Simulation summary

Task: estimate the r²SCAN result for BaGeAs2O8 (space group C2/m) (under biaxial strain of -3% in the (001) plane, other dimensions fixed).
Answer: minimum first-shell coordination distance d_min of Ge 1.835 Å and largest Ge–ligand distance in the first coordination shell 1.876 Å

Task: estimate the r²SCAN result for AuGeAs2 (space group C2/m).
Answer: minimum first-shell coordination distance d_min of Ge 2.766 Å and largest Ge–ligand distance in the first coordination shell 2.788 Å

Task: estimate the HSE06 result for yttrium digermanate (space group C2/m).
Answer: minimum first-shell coordination distance d_min of Ge 1.745 Å and largest Ge–ligand distance in the first coordination shell 1.749 Å